Calculated properties

[ωB97X-D3(BJ)] gas-phase addition Mo((CH3)3CN)2(N(CH3)2)2 + SiH4 → MoH(SiH3NC(CH3)3)((CH3)3CN)(N(CH3)2)2: activation entropy at 298 K and 1 bar (from separated reactants, singlet path) = -197.7 J/(mol K), zero-point contribution to the activation enthalpy (from separated reactants, singlet path) = 16.2 kJ/mol